{"formula": "tetragonal AlAs4S16Sc3", "sg": "I-4", "xc": "PBEsol", "remark": "doubtful: the cell and its end members may not have kept one structure", "energy of mixing from ScAsS4 and AlAsS4 in the I-4 structure [meV/atom]": 7.285}